Computed values

Ru(0001), with a quarter layer of O in hcp hollows (2×2), surface Ru atom (bonded to O and 9 Ru, and to 2 C of the adsorbate; 0.9 Å below the adsorbate-free surface's top heavy atom) beside intact adsorbed CoCp(CO)2, coverage 0.99 per nm²
functional: r2SCAN ΔSCF on r2SCAN+rVV10 geometries
remark: its lab check passed, but had no case like this
Fermi-referenced Ru 3d5/2 XPS binding energy calibrated to a single measured peak: 280.19 eV
ΔE<sub>B</sub>(Ru 3d5/2) relative to the substrate line: 0.20 eV
initial-state contribution to the substrate-referenced ruthenium 3d5/2 binding-energy shift: 0.24 eV
Ru 3d5/2 XPS shift due to final-state effects, measured from the substrate's own peak: -0.04 eV